Computed values

harmonic transition-state theory on r2SCAN+rVV10//rev-vdW-DF2 predicts that the reaction Ir(C2H4)2(acac)* → Ir(C2H4)(acac)* + C2H4* on Ir(211) precovered with 2.2 Si per nm² (1.82 nm² cell, acac: acetylacetonate) (remark: the same calculation in rev-vdW-DF2 missed its lab check on clean surfaces' barriers; only an estimate, as no saddle converged; may be too fast, as any rise to the separated fragments isn't counted) has a log10 of the fraction of gas-phase collisions with the surface that lead to reaction at 300 °C of 0.0.
DFT-r2SCAN gives a pair made of a zirconium substitutional on yttrium and a silicon substitutional on yttrium in cubic yttrium oxide (q = -1, point group C1) a mean Si–O distance (defect Si to 2 O neighbours) of 1.715 angstrom and a net spin magnetic moment of 1 μB.
LAK on r2SCAN geometries gives an O atom (bonded to 3 Ga; to 3 Ga and 1 Zn without the defect; 3.48 Å from the defect) at interstitial H (charge -1; as a hydroxyl; nearest metals Zn at 2.2 Å, Ga at 2.6 Å, Ga at 2.7 Å, Ga at 2.8 Å and Ga at 2.9 Å) in Ga-Zn-O in the amorphous phase (Ga:Zn at. ratio 5:1) (remark: such values missed their lab check; a learned potential made the glass; metals trap two of the electrons; includes a lasting rearrangement of the glass) an oxygen-17 quadrupolar coupling C_Q of 4.11 MHz.
a collision-limit estimate on PBE0-D3(BJ) gives the gas-phase reaction TaCpCl4 → TaCpCl3 + Cl (remark: not checked against measurements) a log10 of the upper limit to the high-pressure-limit rate constant (s⁻¹) at 200 °C of -18.5, a log10 of the upper limit to the high-pressure-limit rate constant (s⁻¹) at 300 °C of -12.3 and a log10 of the upper limit to the high-pressure-limit rate constant (s⁻¹) at 400 °C of -8.0.
ωB97M-V//ωB97X-D3(BJ) gives the gas-phase reaction Hf(CH3)2Cp2 + Si(OH)3(Si(OH)3) → Hf(Si(OH)3)(CH3)2Cp + Si(OH)3(cyclo[CHCHCHCHCH]) (second reactant: a molecular model of an oxygen vacancy, which is an Si-Si bond; surface modeled: silica) (remark: not checked against measurements; the saddle lies below the separated products; another of the model's groups binds in the highest saddle, which may lie too low; part of the path wasn't followed, so the barrier may be higher; a far lower saddle may exist) an enthalpic barrier at 298 K from infinitely separated reactants along the singlet reaction path of 123.3 kJ/mol.
r2SCAN-D4//ωB97X-D3(BJ) predicts that the vapor-phase ligand metathesis of AlH(CH₃)₂ with SiF₄ giving AlH(CH₃)F and SiF₃CH₃ (remark: not checked against measurements) has an enthalpic barrier at 298 K from infinitely separated reactants along the singlet reaction path of 20.7 kJ/mol.
transition-state theory on rev-vdW-DF2//r2SCAN+rVV10 predicts that the reaction PH2* → PH* + H* (decomposition of an adsorbed fragment; the group's H moves to a surface Ge atom that is two bonds from its site, and its P atom bonds to a surface Ge atom that is two bonds from its site) at the two atoms of one dimer (Ge-PH2 and Ge-H) on otherwise clean Ge(001)-2×1 under −3.0% in-plane strain (surface supercell of 2.41 nm²) (remark: r2SCAN+rVV10 missed its lab check on barriers; may be too high, as neighbouring dimers tilt alike at a saddle) has a log10(k/s⁻¹) at 300 °C of 3.7, a log10(k/s⁻¹) at 400 °C of 5.1 and a log10(k/s⁻¹) at 500 °C of 6.2.
DFT-r2SCAN predicts that a pair made of a calcium substitutional on gallium and a boron substitutional on gallium in wurtzite gallium nitride (No. 186) (spin magnetic moments of 1 and 0 μB in charge states 0 and -1, respectively) has a generalized coordinate change ΔQ, charge states 0/-1 of 2.05 amu^½ Å and a peak atomic displacement for the 0/-1 charge-state pair of 0.23 angstrom.
HSE06 ΔSCF on r2SCAN geometries gives an O atom (of a hydroxyl; neighbours Zn at 1.92 Å (which has 4 O), Zn at 2.01 Å (4 O), Zn at 2.09 Å (5 O); H at 1.038 Å; 1.04 Å from the defect) at interstitial H (charge -1; as a hydroxyl; nearest metals Zn at 2.2 Å, Zn at 2.4 Å, Zn at 2.4 Å, Zn at 2.5 Å and Zn at 2.6 Å) in amorphous Ga-Zn oxide (Ga:Zn = 1:2) (remark: a learned potential made the glass; metals trap two of the electrons, and in HSE06 such forms are almost never as stable as charge +1; includes a lasting rearrangement of the glass; without the cell's charged background, about 0.2 eV higher per unit of positive charge) an EB(O 1s) − ⟨EB(O 1s, defect-free film)⟩ of 0.74 eV.
DFT-PBEsol predicts that the band of the In-O stretch of O bonded to Al, Ga and In (mixed with the bend of OH bonded to Al and In; one mode per cell) at the reacting site before the step O-H* + O-AlMe2* → (O)2AlMe* + CH4 (earlier: AlMe3 monomer binds at O-H and loses Me as CH4) on amorphous InGaZnO4 with 6.9 OH per nm² (1.2 nm² cell) (remark: not checked against measurements; one small patch, and a learned potential made the glass; less sure, as it couples to atoms that were held; rough, from few k-points) has a sum of the two in-plane components of the infrared intensity per cell of 19 km/mol.
DFT-r2SCAN predicts that an O atom (bonded to 1 In and 2 Ga; 2.87 Å from the defect) at an O vacancy (charge 0; the missing O was bonded to 3 Ga; nearest metals Ga at 1.5 Å, Ga at 1.5 Å, Ga at 2.4 Å, Ga at 3.0 Å and Ga at 3.0 Å) in In-Ga-O in the amorphous phase (In:Ga at. ratio 1:2) (remark: such values missed their lab check; a learned potential made the glass) has an oxygen-17 quadrupolar coupling C_Q of 5.07 MHz and an asymmetry parameter of the nuclear quadrupole interaction of 0.79.
r2SCAN+rVV10 predicts that wurtzite GaN with Gd on 33.3% of the cation sites ((0001) film at +2% biaxial strain, one quasi-random Ga32Gd16N48 cell, lowest unconstrained path found for polarization reversal in 48 formula units) (remark: 4f levels left out) has a V/N_cation at the transition state of 27.77 Å³, a transition-state c/a ratio of 1.532 and a calculated band gap (at the transition state) of 1.7 eV.
r2SCAN+rVV10 gives a Ge atom (in GeH3; bonded to 3 H, and to 4 Cu of the surface) of reacted GeH4 (split into GeH3 (on Cu) and H (on Cu)) on bare Cu(100) (coverage 0.99 per nm²) (remark: other products may be lower) a min. Ge-H bond distance of 1.53 angstrom, a max. Ge-H bond distance of 1.69 angstrom, a smallest r(Ge–Cu) to a substrate atom of 2.48 angstrom, a maximum bond length r_max(Ge–Cu_surf) of 2.49 angstrom and a vertical offset Δz from the highest non-H atom of the pre-adsorption surface of 1.7 angstrom.
optB88-vdW//rev-vdW-DF2 gives the reaction AlH3(N(CH3)3)* → AlH2(N(CH3)3)* + H* on Al-terminated θ-CuAl2(001) precovered with 0.5 iPr-amd per nm² (1.83 nm² cell, iPr-amd: N,N'-diisopropylacetamidinate) (remark: the same calculation in rev-vdW-DF2 missed its lab check on clean surfaces' barriers) an energy barrier for the surface reaction from the adsorbed initial state of 0.70 eV and an apparent activation energy relative to the gas-phase reactant of -0.95 eV.
HSE06 ΔSCF gives a Si atom (bonded to 3 O at 1.61 to 1.63 Å and 1 Si at 2.35 Å; 1.3 Å from the defect's centre; 4.8 Å into the amorphous SiO2 from the interface) at an O vacancy (charge 0; 4.4 Å into the amorphous SiO2 from the interface) in a stack of SiO₂ on (112̄0) 4H-SiC (remark: atoms' shifts narrowly missed their lab check; one small model of the interface; the frozen core made Si's shifts 12% too large in test molecules; includes this model's interface dipole) a ΔEB(Si 2p) relative to the mean EB inside the 4H-SiC without the defect of 1.91 eV.
DFT-r2SCAN predicts that interstitial He in NbAl3 (I4/mmm) (most stable site, He next to 5 Al) has a lowest of the three local vibrational mode energies of He (host atoms fixed) of 69 meV, a ħω_2 of He in the frozen host (ω1 ≤ ω2 ≤ ω3) of 69 meV and a highest vibrational mode energy ħω of He (host atoms fixed) of 82 meV.
ωB97M-V with measured sublimation enthalpies gives the reaction of Rh(CH₂CHCH₂)(CO)₂(g) with 3 HCOOH(g) to give Rh(s), 8 CO(g) and 11/2 H₂(g) (remark: this method missed its lab check) a ΔH_298K for the reaction of 4.57 eV.
DFT-PBEsol gives the junction between the nitrogen-terminated (111) face of rock-salt TaN and the (111) face of face-centered cubic rhodium (bottom-up sequence, lattice matching 3:4 (surface cells), largest strain 0.1%, in-plane rotation of close-packed rows 30° per successive crystal) (remark: the same calculation in r2SCAN missed its lab check; an idealized interface; a layer is distorted or partly rebuilt; counted to the lower form of the bare face) a work of adhesion of Rh on TaN of 2.63 J/m².
r2SCAN+rVV10//rev-vdW-DF2 gives AlBr₃ on Al-terminated ZrAl₃(110) with the ZrAl₃-type (D0₂₃) structure (remark: the same calculation in rev-vdW-DF2 missed its lab check on binding energies) a harmonic free energy of adsorption at 10 Pa and 200 °C of -1.17 eV, a harmonic free energy of adsorption at 10 Pa and 300 °C of -0.92 eV and a harmonic free energy of adsorption at 10 Pa and 400 °C of -0.67 eV.
HSE06 on r2SCAN geometries gives a Ga atom (bonded to 4 O; 3.69 Å from the defect) at interstitial H (charge -1; as H on metal; nearest metals In at 1.9 Å, In at 2.0 Å, In at 2.3 Å, Ga at 3.2 Å and In at 3.3 Å) in In-Ga-O in the amorphous phase (In:Ga at. ratio 2:1) (remark: such values missed their lab check; a learned potential made the glass; usually not the lowest form at this charge; the sign means little, as η is near 1) a C_Q(⁷¹Ga) of -16.3 MHz.
r2SCAN+rVV10 gives a free-standing (001) film of 6 cation layers cut from monoclinic (P21/c) ZrO2 (2×1 cell, bare, doped with 2 In for Zr and 1 O vacancy per 54 Å² cell, dopants in the middle layers) (remark: not checked against measurements; the doped film is only metastable) a dopant-induced mean bond-vector change of cation layer 1 (counted from each surface and averaged over both faces) of 0.14 angstrom, a dopant-induced mean bond-vector change of cation layer 2 (counted from each surface and averaged over both faces) of 0.18 angstrom and a dopant-induced mean bond-vector change of cation layer 3 (counted from each surface and averaged over both faces) of 0.32 angstrom.
DFT-HSE06 predicts that a Si atom (bonded to 1 H at 1.70 Å and 4 Si at 2.35 to 2.54 Å; bonded to the added H; 0.9 Å into the Si from the interface) at interstitial H (charge -1; 1.9 Å into the Si from the interface) in a stack of pseudomorphic Si/Si₀.₇₅Ge₀.₂₅(001) (remark: one small model of the interface) has a silicon partial atomic charge (IAO scheme, ground state) of 0.07 e.
RPBE gives OH/Ni(100), clean surface (molecular adsorbate, areal density 1.04 nm⁻²) (remark: the same calculation in r2SCAN+rVV10 missed its lab check) an E_slab+ads − E_slab − E_ads,free of -3.02 eV.
DFT-r2SCAN gives N on O's site next to a vacancy of O in hexagonal La2O3 (P-3m1) (charge 0, at a 4-fold site of O and a 6-fold site of O, Cs symmetry, local vibrational mode: the only one) (remark: its lab check passed, but had no case like this; may lie within the host's longitudinal optical band) a harmonic vibrational frequency of 561 cm^-1.
DFT-HSE06 gives Ta on Al's site in alpha-Al2O3 (R-3c) (charge -3, spin 1/2, about C1 symmetry, nucleus: O with 3 Al at 1.75 to 1.89 Å and 1 Ta at 2.10 Å, 2.1 Å from the atom with the most spin) (remark: this charge is never the stable one) a ¹⁷O HFC principal value Aii (lowest in magnitude) of 5.82 MHz, an oxygen-17 hyperfine interaction tensor eigenvalue with the middle absolute value of 7.16 MHz, a ¹⁷O principal hyperfine coupling constant (largest in magnitude) of -16.1 MHz and an A_iso^core(¹⁷O) of 5.08 MHz.
LAK on r2SCAN geometries gives an O atom (bonded to 1 In and 3 Zn; 3.24 Å from the defect) at interstitial H (charge -1; as a hydroxyl; nearest metals Zn at 2.4 Å, Zn at 2.5 Å, In at 2.9 Å, Zn at 3.0 Å and In at 3.1 Å) in In-Zn-O in the amorphous phase (In:Zn at. ratio 1:2) (remark: such values missed their lab check; a learned potential made the glass; it may ionize in a larger cell; metals trap two of the electrons, and in HSE06 such forms are almost never as stable as charge +1; includes a lasting rearrangement of the glass) an oxygen-17 quadrupolar coupling C_Q of 0.50 MHz.
ωB97X-D3(BJ) predicts that the pre-reaction complex of the gas-phase ligand exchange HfH₂I₂ + AlH₃ → HfH₃I + AlH₂I (spin singlet) has a length of the Hf–I bond that is cleaved in the reaction of 2.67 angstrom, a Mayer bond order for the hafnium–iodine bond that undergoes cleavage in the reaction of 1.19, a length of the Al–H bond that is cleaved in the reaction of 1.66 angstrom, a Mayer bond order for the aluminum–hydrogen bond that undergoes cleavage in the reaction of 0.61, a r(Hf–H) for the bond made in the reaction of 2.11 angstrom and a Mayer bond order (MBO) of the Hf–H bond created during the reaction of 0.33.
HSE06 on r2SCAN geometries gives a Zn atom (bonded to 4 O; 3.89 Å from the defect) at an O vacancy with one H 2.1 Å away (charge -1; as H on metal; the missing O was bonded to 1 In, 1 Ga and 1 Zn; the metals nearest to the vacant site are Zn at 1.5 Å, Ga at 1.6 Å, In at 2.4 Å, Ga at 3.1 Å and Zn at 3.3 Å) in amorphous 1:3:2 indium-gallium-zinc oxide (remark: such values missed their lab check; a learned potential made the glass; the structure isn't a minimum in HSE06; metals trap two of the electrons, and in HSE06 such forms are almost never as stable as charge +1) a QCC C_Q for Zn-67 of 20.4 MHz.
DFT-HSE06 predicts that iridium at an interstitial site in alpha-quartz silica (charge +2, spin 1/2, about C1 symmetry, nucleus: O with 2 Si at 1.62 to 1.64 Å, 2.78 Å from the atom with the most spin) has a site-projected net spin of p character (PAW sphere) of 0.020 electrons.
RPBE//rev-vdW-DF2 predicts that SiH(CH₃)₃ adsorbed on N(CH₃)₂-precovered Mo(110) with 4.5 N(CH₃)₂ per nm² (A = 1.12 nm²) (remark: the same calculation in rev-vdW-DF2 missed its lab check on clean surfaces; an adsorbed state may be short-lived; it may split as it lands) has an E_ads − E_ads(clean surface), positive if weaker of -0.23 eV.
r2SCAN with HSE06 band edges gives Ca on B's site in cubic BAs (F-43m) (remark: this method missed its lab check on levels) a zero-phonon line energy E_ZPL for capture of an electron by the defect with charge 0 of 1.01 eV, a relaxation energy for electron capture in charge state 0 of 0.25 eV, an average vibrational quantum for electron capture by a centre of charge 0 of 33 meV, a classical barrier for nonradiative electron capture in the 0 charge state of 0.59 eV and a PL FWHM (300 K, electron capture, initial charge 0) of 0.28 eV.
rev-vdW-DF2//r2SCAN+rVV10 gives GaAs (110) surface, bare before adsorption, with 4.4 × 10¹⁴ F atoms/cm² adsorbed (cell area 1.35 nm²) (remark: a rebuilt layer, which a real surface needn't reach; r2SCAN+rVV10 missed its lab check on level shifts) an E_vac(modified) − E_vac(unmodified), each relative to the potential deep in the slab of 0.91 eV.